Computed values

crystal & space group & functional & result \\
\hline
Re3Se4Te2 & P-3m1 & r2SCAN+rVV10 & volumetric mass density 9.689 g cm⁻³; mean nearest-neighbour distance 2.566 angstrom; lattice constant a 3.270 angstrom; lattice parameter c 20.91 angstrom; mean bond length between the Re site and its 6 nearest neighbours 2.599 angstrom \\
Ga1 Ru3 Ti2 & P4/mmm, #123 & DFT-PBEsol & heat of formation -0.66 eV per atom \\